DFT results

| compound | system | theory | remark | ΔE‡ for 10 Å migration from the lowest-energy site [eV] |
|---|---|---|---|---|
| Ir atom inserted into amorphous SiO2 | 0 charge state, average over supercells | r2SCAN+rVV10 on r2SCAN geometries | not checked against measurements; a learned potential made the glass | 2.08 |